Simulation summary

We ran RPBE//rev-vdW-DF2 on CH₃C(CH)CHC(CH₂)CH₃* on Ru(101̄5) (remark: the same calculation in rev-vdW-DF2 missed its lab check) and found that its reaction energy of formation from gaseous CH₄ and gaseous H₂ is 6.93 eV.
We ran ωB97M-V//ωB97X-D3(BJ) on the gas-phase dissociative ionization e⁻ + Hf(NMe2)3(NEtMe) → Hf(NMe2)3 + NEtMe⁺ (rearranged) + 2 e⁻ (remark: not checked against measurements) and found that its thermodynamic threshold (T = 0 K) is 9.36 eV.
We ran LDA on tetragonal (P42/nmc) HfO2 with Sc on 9.38% of the cation sites and P on 9.38% of the cation sites (stress-free, one quasi-random Hf26Sc3P3O64 cell) (remark: the same calculation in r2SCAN+rVV10 missed its lab check; the tetragonal cell is distorted, and is tetragonal only on average; the cell is held, and may deform if free) and found that its orientationally averaged static dielectric constant, clamped cell is 33.6, its smallest principal component of the clamped static dielectric tensor is 21.9, its second-largest principal static permittivity at constant strain is 30.0 and its largest principal static dielectric constant at fixed strain is 48.8.
When a single iridium adatom on two pseudomorphic layers of Cu on Ir(111) is calculated with transition-state theory on RPBE (remark: not checked against measurements; the adatom is metastable, as it's lower once it enters or rearranges the surface; it's partly embedded in the top layer; the added element's arrangement is assumed; the prefactor is assumed, and may be tenfold off; only a scale, as the barrier is under 3 kT), the adatom-surface atom exchange rate per path at 250 °C is 1e+12 s⁻¹ and the adatom-surface atom exchange rate per path at 400 °C is 2.2e+12 s⁻¹.
When the reaction SiHCl3(g) + H* → SiHCl2* + HCl(g) (exchange with a surface group; the two bonds swap partners) at a surface Ge atom on H-terminated Ge(110) (1.36 nm² slab cell) is calculated with r2SCAN+rVV10, the d(Si–Ge) at the TS (bond formed) is 2.76 angstrom, the d(Cl–H) at the TS (bond formed) is 1.79 angstrom, the transition-state interatomic distance of the Si–Cl bond broken in the reaction is 2.75 angstrom, the transition-state interatomic distance of the Ge–H bond broken in the reaction is 1.90 angstrom and the minimum possible magnitude of the imaginary frequency at the saddle point is 727 cm-1.
We ran B2GP-PLYP-D3(BJ)//ωB97X-D3(BJ) on gas-phase Ni(CO)₂(OH₂)⁺ production via e⁻ + Ni(CO)₃(OH₂) → Ni(CO)₂(OH₂)⁺ + CO + 2e⁻ (remark: not checked against measurements; the double hybrid and the other functionals disagree) and found that its thermodynamic threshold (T = 0 K) is 9.77 eV.
When CH₃NCCH adsorbed on the Al-terminated RuAl(100) surface is calculated with optB88-vdW//rev-vdW-DF2 (remark: the same calculation in rev-vdW-DF2 missed its lab check), the formation energy referenced to gas-phase CH₄, NH₃ and H₂ is 3.35 eV.
We ran detailed balance with unit sticking on rev-vdW-DF2 on Cu(acac)2/Cu(111) (acac: acetylacetonate) (remark: this method missed its lab check on binding energies) and found that its log10 k_des(200 °C) in s⁻¹ is 1.6, its log10 k_des(300 °C) in s⁻¹ is 4.4 and its log10 k_des(400 °C) in s⁻¹ is 6.4.
We ran PBEsol ΔSCF on r2SCAN+rVV10 geometries on an O atom (in C2H7OSi; bonded to H and Si, and to Hf of the surface) of the adsorbed product of the step O-SiMe2(NMe2)* + H2O → O-SiMe2(OH)* + HNMe2 (earlier: SiMe2(NMe2)2 binds at O-H and loses NMe2 as HNMe2) on hydroxylated m-HfO₂(1̄11) slab with 2.3 singly coordinated and 2.3 bridge-bonded OH groups per nm² of surface (at a coverage of 0.76/nm²) (remark: its lab check passed, but had no case like this; the product may have lower forms) and found that its O 1s XPS binding energy referred to the vacuum level of the surface before adsorption and calibrated to a single measured peak is 538.19 eV and its O 1s binding energy shift relative to the substrate peak is 2.84 eV.
When one N atom replacing one Si atom 2.7 Å under the Si-terminated (011) face of IrSi (shortest axis b, longest axis c, nitrogen relaxes out of the lattice site) is calculated with rev-vdW-DF2, the Δz of N from the topmost clean-surface atoms (positive outward) is -2.55 angstrom, the off-site relaxation distance of nitrogen is 0.97 angstrom, the N–Ir nearest-neighbour distance is 1.99 angstrom, the AIM atomic charge q_N is -0.76 e and the largest atomic displacement in the host lattice is 1.11 angstrom.
We ran PBE0-D3(BJ) on r2SCAN+rVV10 geometries on the reaction Si-Si + H2O → Si-OH + H-Si of one molecule with one Si-Si bond in amorphous hydrogenated silicon with 10 at.% hydrogen content (simulated as H₁₂Si₁₀₈) (for one 2.34 Å bond taken as typical, between an attacked Si with 4 Si nearest neighbours and a leaving Si with 4, at 106°, 106° and 109° to the bond) (remark: not checked against measurements; a learned potential made the glass; some cells of the glass have a lower form) and found that its initial-state energy (molecule next to the bond) referenced to the free gas and the bare glass is 0.97 eV.
When a Zn atom (bonded to 4 O; 3.83 Å from the defect) at interstitial H (charge +1; as a hydroxyl; nearest metals Zn at 2.3 Å, Ga at 2.5 Å, Zn at 2.6 Å, Ga at 2.7 Å and Zn at 3.4 Å) in InGaZnO₄ in the amorphous state is calculated with r2SCAN (remark: such values missed their lab check; a learned potential made the glass), the ⁶⁷Zn quadrupolar coupling constant C_Q is 30.1 MHz and the EFG asymmetry parameter η is 0.55.
We ran rev-vdW-DF2//r2SCAN+rVV10 on the etch reaction Mo(s) + 5 CO(g) → Mo(CO)5(g) of Mo bulk (Im-3m) (remark: only r2SCAN+rVV10 has a lab check's verdict) and found that its overall reaction energy, normalised to the number of atoms removed is -3.27 eV.
When a pair of neutral H and Ca atoms in vacuum (lowest-energy state found, classical scattering from the repulsive branch, Ca incident on H at rest, as a function of laboratory energy) is calculated with scalar-relativistic r2SCAN (remark: not checked against measurements), the elastic stopping cross section at 4076 eV is 162 eV Å², the elastic stopping cross section at 12228 eV is 206 eV Å², the elastic stopping cross section at 40760 eV is 199 eV Å² and the elastic stopping cross section at 122280 eV is 156 eV Å².
When diffusion of O-site N via O vacancies in monoclinic gallium oxide (path: the lowest for long-range travel along one line, charge +1) is calculated with r2SCAN (remark: not checked against measurements), the diffusion barrier is 2.35 eV.
We ran PBEsol on (Al, Ta) co-doped rutile TiO₂ with 1 Al and 1 Ta on Ti sites in 8 formula units (coherent epitaxial (101) film on MoO₂, most stable of the arrangements tested, P1 structure) (remark: not checked against measurements; for one orientation of the dopants) and found that its lowest optical phonon frequency ω(Γ) for the 24-atom cell with no LO-TO correction is 39 cm-1 and its highest long-wavelength optical phonon frequency (24-atom cell, no longitudinal-transverse splitting) is 798 cm-1.
When the reaction Ru(acac)3(g) + 6 Al(C2H5)3(g) → RuAl6(s) + 3 CH3CHCHC(CH3)O(g) + 27/2 C2H4(g) + 9/2 C2H6(g) + 3 H2O(g) (acac: acetylacetonate) is calculated with optB88-vdW//rev-vdW-DF2 (remark: this method missed its lab check, putting depositions too far uphill), the electronic energy of reaction is 6.45 eV, the Gibbs reaction energy at 200 °C, all gases at 1 bar each is -5.55 eV, the Gibbs reaction energy at 300 °C, all gases at 1 bar each is -7.86 eV and the Gibbs reaction energy at 400 °C, all gases at 1 bar each is -10.12 eV.
We ran r2SCAN on ScNiAl₂ (No. 63) (remark: not checked against measurements) and found that its resistivity–mean free path product for transport along a, constant-λ approximation is 11.7 ×10⁻¹⁶ Ω m², its b-axis ρ₀λ figure of merit in the constant-mean-free-path approximation is 16.3 ×10⁻¹⁶ Ω m², its resistivity–mean free path product for transport along c, constant-λ approximation is 24.2 ×10⁻¹⁶ Ω m² and its (ρ₀λ)_avg, average over transport directions, constant mean free path is 15.9 ×10⁻¹⁶ Ω m².
When gaseous RhF(NH2) (name: amidofluororhodium) is calculated with ωB97M-V//ωB97X-D3(BJ) (remark: a ground state's spin is unsure; spin-contaminated), the E(cation//cation) − E(cation//neutral) is -0.20 eV.
When a tetragonal BaTiO₃(001) film (space group P4mm) between two short-circuited SrO-terminated SrIrO₃(001) electrodes (17 cation planes with TiO₂ outermost, SrIrO₃ (Pm-3m perovskite) strained to the film's in-plane cell, sharp-interface monodomain model) is calculated with PBEsol on r2SCAN+rVV10 geometries (remark: the same calculation in HSE06 missed its lab check; a band edge may be pinned at the Fermi level), the Schottky barrier for electrons ΦBn (P away from the contact) is 0.77 eV, the electron SBH at the interface on the head side of the polarization vector is 0.21 eV, the p-type Schottky barrier with polarisation pointing away from the interface is 1.04 eV and the hole injection barrier at the electrode to which the polarization points is 1.60 eV.
We ran r2SCAN on titanium aluminide (No. 123) (L10 structure, in tension along [001], other stresses relaxed) (remark: past the first instability in r2SCAN) and found that its shortest Ti–Al bond length at peak stress among bonds present in the unstrained crystal is 3.37 angstrom, its maximum Ti–Al bond length at peak stress (bonds as defined in the unstrained crystal) is 3.37 angstrom, its smallest titanium–titanium separation at maximum stress between atoms that were neighbours at zero strain is 2.66 angstrom, its longest Ti–Ti bond length at peak stress (bonds as defined in the unstrained crystal) is 2.66 angstrom, its smallest aluminum–aluminum separation at maximum stress between atoms that were neighbours at zero strain is 2.66 angstrom and its longest Al–Al bond length at peak stress (bonds as defined in the unstrained crystal) is 2.66 angstrom.
When the intermediate in the aqueous cleavage of the Si-N bond of Si(OH)3-NH2 (a cluster model of silicon nitride) by H3PO4 (3 further explicit waters, etchant at 1 mol/L, associative path; at this point: adduct) is calculated with ωB97M-V/SMD//B3LYP-D4, the Si-N Wiberg bond order (bond to the leaving group) is 0.42, the IAO partial charge of the central Si is 1.86 e and the net atomic charge of the leaving N from IAO population analysis is -0.77 e.
When a Zn atom (bonded to 3 O; to 4 O without the defect; 1.66 Å from the defect) at an O vacancy (charge 0; the missing O was bonded to 2 In and 1 Zn; nearest metals Zn at 1.7 Å, In at 1.7 Å, In at 2.1 Å, In at 3.2 Å and In at 3.4 Å) in amorphous In-Zn oxide (In:Zn = 1:1) is calculated with HSE06 on r2SCAN geometries (remark: such values missed their lab check; a learned potential made the glass), the ⁶⁷Zn quadrupolar coupling constant C_Q is -19.7 MHz.
We ran r2SCAN+rVV10 on a freestanding (100)-oriented tetragonal Hf₀.₅Zr₀.₅O₂ (P42/nmc) thin film with a thickness of 8 cation layers (3.6 × 3.6 × 5.2 Å cell setting, Hf/Zr ordered in alternate layers, 1 O removed per 37 Å² of each surface and 2 F added per atom removed) (remark: not checked against measurements; it may have no barrier to the lower form; rough, as the bare film leaves this phase; only metastable) and found that its reaction energy relative to the bare film per O replaced by 2 F, consuming HF and releasing H₂O (negative if favorable) is -2.553 eV.
We ran scalar-relativistic r2SCAN on an isolated pair of neutral Mn and I atoms (lowest electronic state found) and found that its relative energy E_rel of the second-lowest vs. the lowest electronic configuration found at 1.2 Å is 0.31 eV, its relative energy E_rel of the second-lowest vs. the lowest electronic configuration found at 1.3 Å is 0.65 eV, its relative energy E_rel of the second-lowest vs. the lowest electronic configuration found at 1.4 Å is 0.78 eV, its relative energy E_rel of the second-lowest vs. the lowest electronic configuration found at 1.8 Å is 0.85 eV, its relative energy E_rel of the second-lowest vs. the lowest electronic configuration found at 2 Å is 0.08 eV and its relative energy E_rel of the second-lowest vs. the lowest electronic configuration found at 2.2 Å is 0.40 eV.
We ran r2SCAN+rVV10 on the P21/c monoclinic phase of Hf₀.₅Zr₀.₅O₂ with Al dopants at 12.5% of cation sites and charge-neutralizing O vacancies at 3.12% of sites (epitaxial constraint: polar phase (001), biaxial strain +2%, orientation of lowest energy for this phase, 1 SQS, Hf₁₄Zr₁₄Al₄O₆₂) and found that its mean Born dynamical charge of Al is 3.40 e, its mean Born dynamical charge of Hf is 5.09 e, its mean Born dynamical charge of Zr is 5.12 e and its mean Born dynamical charge of O is -2.52 e.
When gaseous COCl2 (name: carbonyl chloride) is calculated with ωB97X-D3(BJ), the harmonic normal-mode frequency no. 1 of 6 counted from the lowest is 308 cm-1, the harmonic normal-mode frequency no. 2 of 6 counted from the lowest is 456 cm-1, the harmonic normal-mode frequency no. 3 of 6 counted from the lowest is 597 cm-1, the harmonic normal-mode frequency no. 4 of 6 counted from the lowest is 605 cm-1, the harmonic normal-mode frequency no. 5 of 6 counted from the lowest is 890 cm-1 and the harmonic normal-mode frequency no. 6 of 6 counted from the lowest is 1901 cm-1.
When the gas-phase reaction AlH2(MeCp) → AlH(MeCp) + H is calculated with r2SCAN+rVV10//PBE0-D3(BJ) (remark: not checked against measurements), the ΔH_298K of reaction is 318.8 kJ mol⁻¹.
We ran ωB97M-V/SMD//B3LYP-D4 on the aqueous cleavage of the Ge-H bond of Ge(SiH3)2(OH)-H (a cluster model of SiGe) by OH⁻ (3 further explicit waters, etchant at 1 mol/L, associative path) (remark: this method missed its lab check; rough, as its top isn't a saddle; ωB97M-V's barriers for Ge and SiGe are far above those from measured etch rates) and found that its ΔG‡ at 25 °C (maximum rise in G from the reactants or any prior minimum) is 97.1 kJ mol⁻¹, its common logarithm of the transition-state theory (TST) rate per bond per second in 1 molar etchant at 25 °C is -4.2 and its common logarithm of the per-bond second-order rate constant k2 in L mol⁻¹ s⁻¹ (Eyring theory, 25 °C, infinite dilution) is -4.2.
We ran HSE06 ΔSCF on a Si atom (bonded to 1 H at 1.50 Å and 3 Si at 2.37 to 2.38 Å; 5.0 Å from the defect's centre; 0.6 Å into the Si from the Si/SiO2 interface at the channel's lower face) at interstitial H (charge +1; 1.5 Å into the amorphous SiO2 from the SiO2/HfO2 interface nearest the channel's lower face) in a stack of (110) silicon with HfO₂ over an interlayer of SiO₂ (remark: atoms' shifts narrowly missed their lab check; one small model of the interface; the frozen core made Si's shifts 12% too large in test molecules) and found that its Si 2p binding energy shift with respect to the same atom without the defect is 0.19 eV.
When gaseous Ni(CO)2(NCMe) (name: (acetonitrile)dicarbonylnickel) is calculated with PBE0-D3(BJ)//ωB97X-D3(BJ) (remark: not checked against measurements; the double hybrid and the other functionals disagree), the ionisation energy (vertical) is 6.88 eV and the AIE is 6.42 eV.
When the aqueous cleavage of the Si-O bond of SiF3-OSO2OH (a cluster model of SiO2 in sulfuric acid) by water (helped by H3PO4) (3 further explicit waters, etchant at 1 mol/L, associative path) is calculated with ωB97M-V/SMD//B3LYP-D4 (remark: this method missed its lab check; in ωB97M-V/SMD it lies below a neighboring minimum, so is no barrier from that side), the G(TS3, H transfer) − G(isolated reactants) at 25 °C is -53.5 kJ mol⁻¹.